Simulation summary

Formula, Symmetry, System, lab value, Functional, Remark, Result
FeGa2Te4, P-42m, "neutral Te vacancy, 28-atom cell, from the pure elements", -, PET-OMat-S (machine-learned potential), not the ground state, E_f 2.1 eV
MgZnO2, P3m1, "V_Zn^0 (site 1 of 3), supercell size: 48 atoms, reference: pure elements", -, optB88-vdW, doubtful: it includes the strain energy of another functional's geometry, E_f 5.2 eV
alpha-SnSe, Pnma, -, band gap 0.86 eV (α), HSE, -, calculated VBM–CBM gap 1.0 eV
ScAlN2, P3m1, "Al_i^0, supercell size: 36 atoms, reference: pure elements", -, WC, doubtful: it includes the strain energy of another functional's geometry, E_f 5.1 eV
ZrSnGeSiO8, Pm, -, -, GGA-PBEsol, -, average ε∞ 4.528; long-wavelength index of refraction (isotropic average) 2.128
Li2Pd2PtSN8, C2/m, -, -, r²SCAN, -, average volume per atom 11 Å³/atom
BaMnAu2, P4/mmm, -, -, rVV10, doubtful: it includes the strain energy of another functional's geometry, E_form -0.2 eV/atom
TiS, P63/mmc, -, "formation enthalpy -65 kcal/mol, or -1.41 eV/atom (298 K)", PET-OMAD-S (machine-learned potential), -, E_form -1.6 eV/atom
In6Se5S, Cm, "sheet, 1 layer", -, vdW-DF-cx, -, E_vac − E_VBM 6.1 eV
half-Heusler YPtSb(110) surface, -, 4.6 Å thick film, -, r2SCAN+rVV10, -, electron affinity 3.3 eV
K2Na3Cl5(100) surface, I4/mmm, 6.3 Å thick film, -, GGA-PBEsol, -, ⟨dNN⟩ 2.828 Å; distance between the top and bottom atomic planes of the slab 4.363 Å; smallest interatomic separation 2.741 Å
fcc Ni(001) surface, -, 5.2 Å thick film, -, GGA-PBEsol, -, ⟨dNN⟩ 2.413 Å; distance between the top and bottom atomic planes of the slab 3.361 Å; smallest interatomic separation 2.413 Å